compound & case & theory & remark & result \\
\hline
bare monoclinic HfO2(-111) & surface O atom (bonded to 2 Hf, and to P of the adsorbate; 0.1 Å above the adsorbate-free surface's top heavy atom) beside reacted PCl3 (split into Cl2P (on Hf and O) and Cl (on Hf)), coverage 0.76 per nm² & PBEsol ΔSCF on r2SCAN+rVV10 geometries & its lab check passed, but had no case like this; other products may be lower & O 1s binding energy (referenced to the vacuum level of the adsorbate-free surface, calibrated to one measured line) 537.58 eV; O 1s binding energy shift relative to the substrate peak 1.93 eV \\
amorphous SiO$_{2}$ with 4.1 OH groups/nm² & surface O atom (bonded to Si, and to Nb of the adsorbate; level with the adsorbate-free surface's top heavy atom; one of 2 alike) beside the adsorbed product of the step O-H* + O-NbCl4* → (O)2NbCl3* + HCl (earlier: NbCl5 binds at O-H and loses Cl as HCl), 0.69 nm⁻² coverage & HSE06 ΔSCF on r2SCAN+rVV10 geometries & its lab check passed, but had no case like this; one small patch, and a learned potential made the glass; the surface is metastable, as it has a lower form; the product may have lower forms & O 1s binding energy (referenced to the vacuum level of the adsorbate-free surface, calibrated to one measured line) 537.55 eV; O 1s binding energy shift relative to the substrate peak -0.62 eV \\
hydroxylated hexagonal La$_{2}$O$_{3}$(0001) with a surface OH concentration of 10.0 × 10¹⁴ cm⁻² & surface O atom (bonded to 2 La, and to Zr of the adsorbate; 0.3 Å below the adsorbate-free surface's top heavy atom) beside the adsorbed product of the step O-H* + Zr(NMe2)4 → O-Zr(NMe2)3* + HNMe2, 0.83 nm⁻² coverage & r2SCAN ΔSCF on r2SCAN+rVV10 geometries & its lab check passed, but had no case like this; one of several forms of this termination; the surface is metastable, as it has a lower form; the product may have lower forms; a little less sure, as it converged slowly & O 1s binding energy (referenced to the vacuum level of the adsorbate-free surface, calibrated to one measured line) 532.33 eV \\
(0001) face of ruthenium with 25% of its hcp hollows filled by oxygen in a 2×2 superstructure & O atom (in a molecule with no bond to the surface; bonded to C and Si) of intact adsorbed SiMe3(OMe), 0.99 nm⁻² coverage & RPBE ΔSCF on r2SCAN+rVV10 geometries & its lab check passed, but had no case like this & O 1s core-level binding energy relative to E$_{F}$ (calibrated against one experimental peak) 531.94 eV \\
bare bixbyite In2O3(111) & surface O atom (bonded to 3 In, and to Mo of the adsorbate; 0.3 Å below the adsorbate-free surface's top heavy atom) beside intact adsorbed MoO2Cl2, coverage 0.56 per nm² & r2SCAN ΔSCF on r2SCAN+rVV10 geometries & its lab check passed, but had no case like this; at best metastable, as a reacted form is lower & O 1s binding energy (referenced to the vacuum level of the adsorbate-free surface, calibrated to one measured line) 536.01 eV; O 1s binding energy shift relative to the substrate peak 1.07 eV; O 1s BE shift from the substrate line (initial-state part only) 0.95 eV; relaxation contribution to the O 1s chemical shift with respect to the substrate peak 0.12 eV \\
bare Cu$_{2}$O(111) surface & surface O atom (bonded to H and 3 Cu; donating an H bond to O, donating an H bond to S; 0.1 Å below the adsorbate-free surface's top heavy atom) beside reacted MeSO3H (split into CH3O3S (on Cu) and H (on O)), 0.81 nm⁻² coverage & PBEsol ΔSCF on r2SCAN+rVV10 geometries & its lab check passed, but had no case like this; another termination may be more stable; the surface is metastable, as it has a lower form; includes a rearrangement of the slab; other products may be lower & O 1s binding energy (referenced to the vacuum level of the adsorbate-free surface, calibrated to one measured line) 537.61 eV; O 1s binding energy shift relative to the substrate peak 1.60 eV \\
hydroxylated α-Al2O3(0001), with 15.3 bridging OH per nm² & surface O atom (bonded to H and 2 Al, and to Cr of the adsorbate; donating 2 H bonds to O; 0.2 Å above the adsorbate-free surface's top heavy atom) beside the adsorbed product of the step Cr(CO)6 → Cr(CO)5* + CO, coverage 0.73 per nm² & HSE06 ΔSCF on r2SCAN+rVV10 geometries & its lab check passed, but had no case like this; the product may have lower forms & O 1s binding energy (referenced to the vacuum level of the adsorbate-free surface, calibrated to one measured line) 535.67 eV; O 1s binding energy shift relative to the substrate peak 1.51 eV \\
uncovered (111) face of copper & O atom (bonded to P, and to Cu of the surface) of intact adsorbed PO(OMe)3, 1.14 nm⁻² coverage & r2SCAN ΔSCF on r2SCAN+rVV10 geometries & its lab check passed, but had no case like this & O 1s core-level binding energy relative to E$_{F}$ (calibrated against one experimental peak) 531.96 eV \\
hydroxylated wurtzite ZnO(0001), with 5.6 bridging OH per nm² & O atom (bonded to C; 4.7 Å above the adsorbate-free surface's top heavy atom) of intact adsorbed Mo(CO)6, coverage 0.92 per nm² & HSE06 ΔSCF on r2SCAN+rVV10 geometries & its lab check passed, but had no case like this; the slab has an unscreened polarization field; the slab's own field lowers the top's lines by roughly 0.2 eV against the substrate's; a bond of the surface opens & O 1s binding energy (referenced to the vacuum level of the adsorbate-free surface, calibrated to one measured line) 535.77 eV; O 1s binding energy shift relative to the substrate peak 2.66 eV \\
bare (010) face of beta-Ga$_{2}$O$_{3}$ & O atom (bonded to C, and to 2 Ga of the surface) of intact adsorbed HCOOH, 0.73 nm⁻² coverage & HSE06 ΔSCF on r2SCAN+rVV10 geometries & its lab check passed, but had no case like this; the surface is metastable, as it has a lower form; at best metastable, as a reacted form is lower; a bond of the surface opens & O 1s binding energy (referenced to the vacuum level of the adsorbate-free surface, calibrated to one measured line) 537.41 eV; O 1s binding energy shift relative to the substrate peak 1.12 eV \\
fluorinated bixbyite Y$_{2}$O$_{3}$(111) slab with 3.1 bridge-site F atoms per nm² of surface & surface O atom (bonded to H and 3 Y; 0.6 Å below the adsorbate-free surface's top heavy atom) beside reacted acetylacetone (enol) (split into C5H7O2 (on Y) and H (on O)), 0.52 nm⁻² coverage & PBEsol ΔSCF on r2SCAN+rVV10 geometries & its lab check passed, but had no case like this; other products may be lower & O 1s binding energy (referenced to the vacuum level of the adsorbate-free surface, calibrated to one measured line) 536.47 eV; O 1s binding energy shift relative to the substrate peak 2.25 eV \\
hydroxylated anatase TiO2(001), with 4.7 terminal OH per nm² & surface O atom (bonded to Ti, and to Si of the adsorbate; accepting an H bond from O; 0.1 Å above the adsorbate-free surface's top heavy atom) beside the adsorbed product of the step O-H* + SiH2(NEt2)2 → O-SiH2(NEt2)* + HNEt2, coverage 0.78 per nm² & HSE06 ΔSCF on r2SCAN+rVV10 geometries & its lab check passed, but had no case like this; the real surface's full reconstruction is left out; the product may have lower forms & O 1s binding energy (referenced to the vacuum level of the adsorbate-free surface, calibrated to one measured line) 536.29 eV; O 1s binding energy shift relative to the substrate peak 0.53 eV \\
Si$_{0.5}$Ge$_{0.5}$(100)(2×1) surface with one chlorine atom bonded to each end of every dimer & O atom (in O3Ru; bonded to Ru, and to Si of the surface) of reacted RuO4 (split into O2Ru (on Ge and Si), O (on Ge and Si) and O (on Si)), 0.82 nm⁻² coverage & PBEsol ΔSCF on r2SCAN+rVV10 geometries & its lab check passed, but had no case like this; one random arrangement of the alloy; other products may be lower & O 1s binding energy (referenced to the vacuum level of the adsorbate-free surface, calibrated to one measured line) 536.28 eV \\
hydroxylated m-ZrO$_{2}$($\bar{1}$11) slab with 4.5 bridge-bonded OH per nm² of surface & surface O atom (bonded to 3 Zr, and to Hf of the adsorbate; 1.0 Å below the adsorbate-free surface's top heavy atom; one of 2 alike) beside the adsorbed product of the step O-H* + O-Hf(NEtMe)3* → (O)2Hf(NEtMe)2* + HNEtMe (earlier: Hf(NEtMe)4 binds at O-H and loses NEtMe as HNEtMe), 0.75 nm⁻² coverage & HSE06 ΔSCF on r2SCAN+rVV10 geometries & its lab check passed, but had no case like this; the product may have lower forms & O 1s binding energy (referenced to the vacuum level of the adsorbate-free surface, calibrated to one measured line) 534.27 eV; O 1s binding energy shift relative to the substrate peak -0.36 eV \\
OH/H-terminated Ge(100)-(2×1) (one of each per dimer, all OH on the same side of the dimer row) & O atom (in O2; bonded to O, and to Ge of the surface; one of 2 alike) of reacted O3 (split into O (on Ge) and O2 (on Ge)), 0.78 nm⁻² coverage & r2SCAN ΔSCF on r2SCAN+rVV10 geometries & other products may be lower; less sure, as electrons probably drifted into a level that the hole pulls down & O 1s binding energy (referenced to the vacuum level of the adsorbate-free surface, calibrated to one measured line) 536.16 eV \\
bare (010) surface of NiSi (space group Pnma, b < a and b < c) & O atom (bonded to H and Si, and to Si of the surface) of intact adsorbed SiMe3(OH), 0.89 nm⁻² coverage & r2SCAN ΔSCF on r2SCAN+rVV10 geometries & its lab check passed, but had no case like this; the thin slab distorts; the surface is metastable, as it has a lower form & O 1s core-level binding energy relative to E$_{F}$ (calibrated against one experimental peak) 533.46 eV \\
uncovered (110) face of tungsten & O atom (bonded to S, and to W of the surface) of intact adsorbed MeSO3H, 0.88 nm⁻² coverage & PBEsol ΔSCF on r2SCAN+rVV10 geometries & its lab check passed, but had no case like this; at best metastable, as a reacted form is lower & O 1s core-level binding energy relative to E$_{F}$ (calibrated against one experimental peak) 532.68 eV \\
orthorhombic Hf0.5Zr0.5O2 between TiN(111) electrodes with 5.6 more O per nm² & O atom (bonded to 1 Hf at 2.07 Å and 3 Ti at 2.09 to 2.34 Å; 2.9 Å from the defect's centre; 1.3 Å outside the electrode's outer plane that the polarization points towards) at Cl on N's site (0.9 Å into the electrode from the electrode's outer plane that the polarization points towards) in a stack & PBEsol ΔSCF on r2SCAN geometries & atoms' shifts narrowly missed their lab check; one small model of the interface; the oxide has a head-to-head domain wall; the oxide's binding energies are probably too high & Fermi-level-referenced O 1s binding energy (calibrated with one measured line) 531.41 eV \\
AlN(0001) with three OH and one H$_{2}$O per four outermost Al atoms, one on each & surface O atom (bonded to H and Al; accepting an H bond from O; level with the adsorbate-free surface's top heavy atom) beside reacted acetic acid (split into C2H3O2 (on Al) and H (on O)), 1.00 nm⁻² coverage & PBEsol ΔSCF on r2SCAN+rVV10 geometries & its lab check passed, but had no case like this; the slab has an unscreened polarization field; the surface is metastable, as it has a lower form; the slab's own field lowers the top's lines by roughly 0.55 eV against the substrate's; other products may be lower & O 1s binding energy (referenced to the vacuum level of the adsorbate-free surface, calibrated to one measured line) 536.16 eV \\